Calculated properties

crystal; system; theory; remark; result
acetic acid-assisted hydrolysis of the Si-N bond of Si(NHSiH3)2(OH)-NHSiH3 (a cluster model of silicon nitride) in aqueous solution; microsolvated by 3 extra waters, 1 mol/L etchant, associative route; ωB97M-V/SMD//B3LYP-D4; "this method missed its lab check; ωB97M-V's Si-N barriers are far below those from measured etch rates"; "ΔG‡ at 25 °C (maximum rise in G from the reactants or any prior minimum) 60.0 kJ mol⁻¹; log10 of the Eyring rate constant per bond (s⁻¹) at 25 °C and 1 M etchant 2.3; log10 of the dilute-limit bimolecular TST rate constant per bond in M⁻¹ s⁻¹ at 25 °C 2.3"
α-cristobalite SiO2(101) with 4.9 single silanols per nm²; "reaction Al-O-H* + LaCp3 → Al-O-La(C5H5)2* + CpH (next cycle's ligand exchange; following O-H* + AlMe3 → O-AlMe2* + CH4 and then O-AlMe2* + H2O → O-AlMe(OH)* + CH4 and then O-AlMe(OH)* + H2O → O-Al(OH)2* + CH4; the grafted Al is bonded to one O and one OH of the surface), 1.63 nm² cell"; RPBE//r2SCAN+rVV10; "r2SCAN+rVV10 missed its lab check on barriers; the reference surface relaxed to a lower form; the starting fragment isn't quite the equation's"; "E(TS) − E(adsorbed reactants) 0.43 eV; transition-state energy relative to the separated reactants 0.45 eV; ΔE‡_rev (adsorbed products → TS) 0.70 eV; overall barrier Eb (biggest climb from any state to a downstream state, up to and including desorption) 0.45 eV"
amorphous In-Ga oxide (In:Ga = 1:2); "O atom (bonded to 3 Ga; 3.21 Å from the defect) at an O vacancy (charge +2; the missing O was bonded to 1 In and 2 Ga; nearest metals Ga at 2.4 Å, In at 2.5 Å, Ga at 2.5 Å, In at 3.1 Å and Ga at 3.6 Å)"; r²SCAN; "such values missed their lab check; a learned potential made the glass; includes a lasting rearrangement of the glass"; "¹⁷O quadrupole coupling C_Q (eQV_zz/h) 5.14 MHz; EFG asymmetry parameter η 0.89"
monoclinic HfO2(010) between Pt(111) electrodes; "F on O's site (2.4 Å into the monoclinic HfO2(010) from the electrode's outer plane; nearest its centre are F at 0.0 Å, Hf at 2.1 Å and Hf at 2.3 Å) in a stack"; PBEsol on r2SCAN geometries; "atoms' shifts narrowly missed their lab check; one small model of the interface"; "initial-state Hf 4f BE with the defect minus that without it, for one atom 2.1 Å from the defect center 0.29 eV; initial-state Hf 4f BE with the defect minus that without it, for one atom 2.3 Å from the defect center 0.20 eV; initial-state O 1s BE with the defect minus that without it, for one atom 2.5 Å from the defect center 0.07 eV; initial-state O 1s BE with the defect minus that without it, for one atom 2.6 Å from the defect center 0.09 eV; initial-state Pt 4f BE with the defect minus that without it, for one atom 2.7 Å from the defect center -0.40 eV; initial-state O 1s BE with the defect minus that without it, for one atom 2.7 Å from the defect center 0.03 eV"